According to HISS, Co<sub>5</sub>FeMn<sub>6</sub> (Immm) has a magnetic moment of 2.67 μB per atom.
At the HSE06 hybrid DFT level, a copper atom occupying a zinc lattice site (site 3 of 3) in Ba<sub>2</sub>Ge<sub>3</sub>PdZn<sub>4</sub> (C222) (1 out of 12) (remark: doubtful: it includes the strain energy of another functional's geometry) shows a substitutional energy of 0.34 eV.
At the HLE17 level, a phosphorus atom occupying an oxygen lattice site (1-fold site) in InO<sub>8</sub>RbW<sub>2</sub> (P-3m1) (dopant: P, 4.17%) shows a cell spin magnetic moment of 1 Bohr magnetons and a maximum atom-resolved spin moment of 0.476 Bohr magnetons.
According to HSE06 hybrid DFT, ZnIn5As5Sb (C2) (close pair) has a calculated maximum bandgap in the neighbourhood of the Fermi energy of 0.238 eV and a calculated energy gap between occupied and unoccupied states of 0.000 eV.
At the r2SCAN meta-GGA level, a neutral Cu vacancy in YCu4Zn2 (I4/mmm) (28-atom cell, from the pure elements) shows a formation enthalpy of 0.79 eV.
At the r2SCAN meta-GGA level, a neutral Ga vacancy (4-fold site) in La2Rh4ZnGa3 (P-4m2) (30-atom cell, from the pure elements) (remark: doubtful: the cell's symmetry or starting geometry may have kept it from a lower structure) shows a formation enthalpy of 2.33 eV.
At the HSE06 hybrid DFT level, a (100)-oriented surface of Ag<sub>2</sub>AlAu<sub>5</sub> (Pbam) (film 8.4 angstroms in thickness) shows a calculated bandgap energy of 0.00 eV.
At the rVV10 level, the (110) surface of NaSrAs (F-43m) (15.1 Å film) (remark: doubtful: it includes the strain energy of another functional's geometry) shows a γ<sub>surf</sub> of 0.63 J/m2.
According to PBEsol+DMFT, V4N3 (Fmmm) has a largest local d moment surviving at long times in the paramagnet of 0.319 Bohr magnetons, a maximum instantaneous local moment of a d shell of 1.803 Bohr magnetons and a quasiparticle mass enhancement factor m*/m<sub>b</sub> of 1.411.
At the rev-vdW-DF2 level, a (001) film of HfSnO4 (about 10 Å thick (on the ordered crystal's own axes), with S for the outermost O) shows a conduction band minimum below the vacuum level of 5.92 eV.
At the PET-OMat-S (machine-learned potential) level, Cu<sub>4</sub>MnTe<sub>4</sub> (I-42m) shows a bulk modulus K of 51 GPa.
According to r2SCAN+D3(BJ), a neutral Pt interstitial in HfPt4Se10 (P-3m1) (45-atom cell) has a largest displacement magnitude among host-lattice atoms of 0.226 Å.
According to HSE06 hybrid DFT, a (10-10)-oriented surface of Al<sub>3</sub>CrGe<sub>2</sub>La<sub>3</sub> (P-62m) (film 12.4 angstroms in thickness) has a work function of 2.58 eV.
According to HSEsol, a (100)-oriented surface of MgMnSi (P4/nmm) (film 3.8 angstroms in thickness) has a calculated bandgap energy of 0.00 eV.
At the r2SCAN+SOC level, In<sub>4</sub>N<sub>3</sub>P (P3m1) shows a density of electronic states g(E) within roughly 0.4 eV on either side of the Fermi level of 0.073 states/eV per atom.
According to HSE06 hybrid DFT, a (10-10)-oriented surface of Hg<sub>2</sub>U (P6/mmm) (film 4.4 angstroms in thickness) has a work function of 4.13 eV.